Computed values

trigonal CuPd2Y3 [P-3m1, trigonal], Ag_Pd defect (site 3 of 3), 1-in-12 replacement
functional: DFT-r2SCAN
density of states within about 0.4 eV of the Fermi level: 0.629 states/eV per atom

pyrite-type PbO2 (110) surface, 3.8-Å-thick slab
functional: DFT-PBEsol
electron affinity: 6.49 eV